Task: estimate the r2SCAN, of the electrons alone result for spinel MgAl₂S₄.
Answer: index of refraction (n) 2.255 and birefringence magnitude 0.000

Q: What does r2SCAN+D4 give for AlSbO₃ in No. 162?
A: The calculated lowest direct bandgap is 4.30 eV.